[HSE06 ΔSCF] Si(001) with an overlayer of SiO2 (model 4), Si atom (bonded to 4 Si at 2.35 to 2.36 Å; 9.0 Å into the Si from the interface) in a stack (remark: atoms' shifts narrowly missed their lab check; one small model of the interface; the frozen core made Si's shifts 12% too large in test molecules): Si 2p chemical shift from the average binding energy in the bulk-like region of the elemental Si = 0.00 eV
[RPBE//rev-vdW-DF2] Al(MeCp)I adsorbed on Al/Sc-terminated Al3Sc(111) (remark: the same calculation in rev-vdW-DF2 missed its lab check; an adsorbate has partly split): reaction energy to form it from solid aluminum and gaseous CH4, HI and H2 = 5.61 eV
[r2SCAN+rVV10] wurtzite GaN with Li on 4.17% of the cation sites and P on 4.17% of the cation sites, stress-free, one quasi-random Ga44Li2P2N48 cell, single domain (remark: not checked against measurements): piezoelectric coefficient e33 = 0.77 C/m², piezoelectric coefficient e31 = -0.43 C/m², piezoelectric coefficient e15 = -0.30 C/m², piezoelectric modulus e31,f of a laterally clamped film = -0.62 C/m²
[r2SCAN+rVV10] polar o-HfO2 with 3.12% of the cations replaced by Mg and 1.56% of the O sites left vacant as compensation, (111) film, equibiaxial strain +3%, one SQS realization (Hf31MgO63), lowest unconstrained path found for polarization switching in 32 f.u. (remark: not checked against measurements): ferroelectric switching barrier = 19.7 meV per formula unit
[a collision-limit estimate on ωB97M-V//PBE0-D3(BJ) with Lindemann falloff] gas-phase reaction Mo(CH2CHCH2)4 → Mo(CH2CHCH2)3 + CH2CHCH2 (remark: not checked against measurements; unsure, as CCSD(T) disagrees): log k upper limit (base 10, k in s⁻¹) at 300 °C and 100 Pa N2 = 4.2
[LC-ωPBE-D3(BJ)/SMD//B3LYP-D4 with no outer waters] aqueous speciation reaction [B(OH)3] + C2H4O2 = [B(C2H3O2)(OH)2] + H2O, ligand, in any protonation state: acetate (remark: not checked against measurements, and ωB97M-V/SMD's mean absolute error on binding constants is 8.1 log units): common logarithm of the reaction equilibrium constant at 25 °C = -5.5
[optB88-vdW//rev-vdW-DF2] NH3(a) + O(a) → NH2(a) + OH(a) on Al3Ta(110) (Al-terminated) (remark: not checked against measurements): reaction energy for separately adsorbed reactants and products = -0.21 eV
[rev-vdW-DF2//r2SCAN+rVV10] Cl adsorbed on clean InP(110), coverage 2.7 nm⁻², removal of one surface atom as InCl(g), surface area of 1.47 nm² per cell (remark: not checked against measurements; a rebuilt layer, which a real surface needn't reach; an upper bound): E_rem, lowest value among the sites found, any ligands sourced from the surface = 1.93 eV
[ωB97M-V//ωB97X-D3(BJ)] gas-phase dissociative electron attachment e⁻ + GaMe2(SH) → GaMe(SH) + CH3⁻ (remark: not checked against measurements): thermochemical threshold at 0 K = 3.14 eV
[HSE] HfO2:Ge (25 cat%) in the monoclinic P21/c phase, cell and ions relaxed to zero stress, single Hf24Ge8O64 SQS cell (remark: not checked against measurements; the monoclinic phase is strongly distorted): average ion-clamped dielectric constant ε∞ = 4.22
[r2SCAN ΔSCF on r2SCAN+rVV10 geometries] Ir(111) surface with a 1/4 ML (2×2) oxygen overlayer in fcc hollow sites, surface Ir atom (bonded to H, O and 9 Ir; 1.2 Å below the adsorbate-free surface's top heavy atom; one of 2 alike) beside reacted trisilylamine (split into H4NSi3 (on Ir and O) and 5 × H (on Ir)), coverage 0.98 × 10¹⁴ cm⁻² (remark: its lab check passed, but had no case like this; other products may be lower): Ir 4f7/2 XPS peak position on a Fermi-referenced binding-energy scale calibrated with one measured line = 60.70 eV, binding energy offset of the iridium 4f7/2 photoemission peak from the substrate's own peak = -0.10 eV, Ir 4f7/2 initial-state shift vs. the substrate line = -0.15 eV, final-state term of ΔEB(Ir 4f7/2) relative to the substrate peak = 0.05 eV
[r2SCAN on r2SCAN+rVV10 geometries] clean CoSi2(111) with the surface stacking sequence Si/Co/Si, surface Si atom (bonded to 3 Co and 3 Si, and to O of the adsorbate; 0.2 Å below the adsorbate-free surface's top heavy atom) beside intact adsorbed CF3COOH, coverage 0.91 × 10¹⁴ cm⁻² (remark: at best metastable, as a reacted form is lower): Bader charge on Si in the ground state = 0.77 e, atoms-in-molecules (AIM) charge on Si with the core vacancy present and its charge counted = -0.04 e
[GGA-PBEsol] symmetric [1-10] tilt grain boundary on the (112) plane of C11b MoSi2 containing Mo in place of Si, number of solute atoms per unit GB area = 1.22 nm⁻² (remark: not checked against measurements): E_seg (best site, relative to the matching site in bulk MoSi2, negative if bound) = -2.71 eV
[B2GP-PLYP-D3(BJ)//ωB97X-D3(BJ)] dissociative (e,2e) reaction of gas-phase BiOCl leading to neutral BiO and the Cl⁺ ion (remark: not checked against measurements): thermochemical threshold at 0 K = 15.71 eV
[r2SCAN+rVV10//rev-vdW-DF2] reaction Rh(cod)(Cp)* → Rh(cod)* + (Cp)* on Rh(111) precovered with 5.1 O per nm², 1.57 nm² cell, cod: 1,5-cyclooctadiene (remark: the same calculation in rev-vdW-DF2 missed its lab check on clean surfaces' barriers; the clean surface's value is doubtful; the saddle is mainly another motion than the bond's breaking; the slab's lower magnetic state isn't used): difference in gas-referenced transition-state energy between the covered and clean surfaces (covered − clean) = 0.07 eV
[r2SCAN ΔSCF on r2SCAN+rVV10 geometries] β-Si3N4(0001) slab terminated by 6.0 NH2 and 6.0 NH per square nanometer of surface, C atom (in C2H9N2Si; bonded to 3 H and N; one of 2 alike) of the adsorbed product of the step N-SiH(NMe2)2* + NH3 → N-SiH(NH2)(NMe2)* + HNMe2 (earlier: SiH(NMe2)3 binds at N-H and loses NMe2 as HNMe2), coverage 0.67 × 10¹⁴ cm⁻² (remark: not checked against measurements; the product may have lower forms): C 1s XPS chemical shift vs. gas-phase SiH[N(CH3)2]3 (C bonded to 3 H and N) = -1.13 eV, C 1s core-level shift in the initial-state approximation, referenced to C bonded to 3 H and N in gaseous HSi(NMe2)3 = -0.31 eV, final-state (screening) part of the C 1s shift (relative to C bonded to 3 H and N in gaseous SiH(NMe2)3) = -0.82 eV
[HSE06 on r2SCAN geometries] amorphous In-Ga-Zn oxide (In:Ga:Zn = 1:1:4), O atom (bonded to 1 In and 3 Zn at 1.95 to 2.23 Å), defect-free, quenched sample 3 (remark: such values missed their lab check; a learned potential made the glass): C_Q (e²qQ/h) of ¹⁷O = -2.21 MHz
[r2SCAN+rVV10] polar o-ZrO2 with 12.5% of the cations replaced by Y, placed by filling adjacent cation planes normal to its b axis in turn, and 3.12% of the O sites vacant for compensation, Zr28Y4O62 supercell, zero stress (remark: the polar phase is strongly distorted): mass density ρ = 5.875 g/cc, effective frequency of the polar lattice vibrations = 274 cm^-1
[r2SCAN+rVV10//rev-vdW-DF2] reaction Ru(Me-amd)2* → Ru(Me-amd)* + Me-amd* on Ru/Si-terminated CsCl-type RuSi(110), Me-amd: N,N'-dimethylacetamidinate (remark: the same calculation in rev-vdW-DF2 missed its lab check; the barrier may be far too high, as the path may not begin at the reactant's lowest pose): transition-state energy relative to the adsorbed reactant = 1.16 eV
[DLPNO-CCSD(T)/CBS//B3LYP-D4 plus ωB97M-V/SMD solvation] aqueous reaction CH3COOH + Ga(OH)2(PH2)(H2O) → Ga(OH)2(OC(O)(CH3))(H2O) + PH3, 1 M undissociated species in pure water, implicit solvent only (remark: checked against only a few measurements): ΔG of reaction (25 °C) = -29.0 kJ/mol
[GGA-PBEsol] Pca2₁ ZrO2, stress-free, uniform polarization reversal with the polar and spacer layers swapping roles (remark: not checked against measurements; another path to the same state is lower): ferroelectric switching barrier = 108.0 meV per formula unit
[LAK with a full core hole on r2SCAN geometries] amorphous In-Ga-Zn-O (In:Ga:Zn = 5:1:6), O atom (neighbours Ga at 1.83 Å (which has 4 O), Zn at 1.96 Å (4 O), In at 2.04 Å (5 O)), melt-quench model no. 1, without defects, 1 eV smearing, energy calibration from the experimental ZnO peak position (remark: such values missed their lab check; a learned potential made the glass): O K-edge XANES onset energy at σ = 0.25 Mb = 532.06 eV, centroid energy of the O K-edge absorption spectrum between 528 and 548 eV = 538.56 eV, energy of the 1st of 2 peaks in the oxygen K-edge X-ray absorption spectrum = 533.6 eV, position of the 2nd of 2 oxygen K-edge absorption peaks = 537.2 eV
[GGA-PBEsol] Mg-substituted m-phase ZrO2 (P21/c) with a Mg cation fraction of 3.12% and a compensating O-vacancy fraction of 1.56%, in-plane lattice fixed to the polar phase's (001) plane at 0% biaxial strain, most stable orientation of this phase, one Zr31MgO63 special quasirandom structure (remark: not checked against measurements): shortest cell edge in the pseudocubic setting = 5.049 Å, middle pseudocubic lattice parameter = 5.248 Å, maximum pseudocubic lattice parameter = 5.290 Å
[LAK + Landauer transport] P substituting for Cu at the (211) twin boundary in θ-CuAl2, number of solute atoms per unit GB area = 1.36 nm⁻² (remark: the same calculation in r2SCAN missed its lab check on pure metals' clean boundaries; may include another fault beside the boundary; may not be converged): segregation-induced change in GB specific resistance = 0.060 fΩ m², specific resistance = 1.01 fΩ m², average reflection probability R = 48.5 %, specific Landauer conductance (per unit area) = 0.4809 ×10¹⁵ S/m²
[transition-state theory with Eckart tunneling on r2SCAN-D4//ωB97X-D3(BJ)] In(CH3)3 + SiH(CH3)3 → InH(CH3)2 + Si(CH3)4 (gas-phase ligand exchange) (remark: not checked against measurements): log10 of the high-pressure-limit rate constant (cm³ molecule⁻¹ s⁻¹) at 100 °C = -33.3, log10 of the high-pressure-limit rate constant (cm³ molecule⁻¹ s⁻¹) at 200 °C = -29.6, log10 of the high-pressure-limit rate constant (cm³ molecule⁻¹ s⁻¹) at 300 °C = -27.1, log10 of the high-pressure-limit rate constant (cm³ molecule⁻¹ s⁻¹) at 400 °C = -25.4
[scalar-relativistic LDA] isolated N⁰–Tl⁰ atom pair, head-on approach along the lowest potential curve found, at the stated c.m. energy (remark: not checked against measurements): minimum interatomic separation R_min in a collision at 300 eV = 0.690 Å, minimum interatomic separation R_min in a collision at 1000 eV = 0.4822 Å, minimum interatomic separation R_min in a collision at 3000 eV = 0.3225 Å
[LC-ωPBE-D3(BJ)/SMD//B3LYP-D4] reaction Si(GeH3)2F-H + F⁻ (Si-H cleavage, aqueous, SiGe cluster model), 3 extra explicit H2O, [etchant] = 1 M, associative pathway (remark: this method missed its lab check; no saddle was found, so a constrained structure stands in for it): ΔG_TS1 relative to the sum of the isolated reactants (Si–F bond making, T = 25 °C) = 33.1 kJ/mol
[RPBE//r2SCAN+rVV10] initially bare Ru(0001), after adsorbing 1.3 S per nm², reaction S(g) → S(surface), 0.76 nm² cell (remark: r2SCAN+rVV10 missed its lab check): average ΔE of reaction over the coverage range from zero to the present coverage = -5.27 eV
[LAK on r2SCAN geometries] low-density non-crystalline InGaZnO4 (mass density 4.75 g/cm³), O atom (bonded to 2 In and 2 Zn; 3.35 Å from the defect) at interstitial H (charge -1; as a hydroxyl; nearest metals In at 2.5 Å, Zn at 2.5 Å, In at 2.8 Å, Ga at 2.9 Å and In at 3.0 Å) (remark: such values missed their lab check; a learned potential made the glass; metals trap two of the electrons, and in HSE06 such forms are almost never as stable as charge +1): C_Q (e²qQ/h) of ¹⁷O = -1.67 MHz
[scalar-relativistic r2SCAN] isolated Mn⁰–W⁰ atom pair, lowest electronic state found, unrestricted calculation: mean-square total spin ⟨S²⟩ at a distance of 0.3 Å = 8.76, mean-square total spin ⟨S²⟩ at a distance of 0.35 Å = 8.76, mean-square total spin ⟨S²⟩ at a distance of 0.4 Å = 3.77, mean-square total spin ⟨S²⟩ at a distance of 0.45 Å = 3.76, mean-square total spin ⟨S²⟩ at a distance of 0.5 Å = 3.76, mean-square total spin ⟨S²⟩ at a distance of 0.6 Å = 3.76
[optB88-vdW//rev-vdW-DF2] Co(CH2CHCH2)(CO)3(ads) on (Co,Si)-terminated CoSi(100) with CO(ads) already present at 3.8 nm⁻², in-plane cell area 1.56 nm² (remark: the same calculation in rev-vdW-DF2 missed its lab check on clean surfaces): energy of adsorption (negative = exothermic) = -2.17 eV
[RPBE + transition-state theory with a kT/h prefactor] Si dangling bond with two Si and one O back bonds near the interface of Si(001) with a HfO2/SiO2 stack, 0.6 Å into the Si from interface 1, the upper (001) face of Si against SiO2, total charge 0, reaction: Si• + H2 → Si-H + H (remark: one path at one site in one model; the released atom ends up bonded, not free; the same calculation in HSE06 missed its lab check): base-10 logarithm of the zero-point-corrected forward rate in s⁻¹ at 125 °C = -0.2, base-10 logarithm of the zero-point-corrected forward rate in s⁻¹ at 400 °C = 5.4, log10 of the ZPE-corrected reverse rate constant in s⁻¹ at 125 °C = 7.4, log10 of the ZPE-corrected reverse rate constant in s⁻¹ at 400 °C = 9.9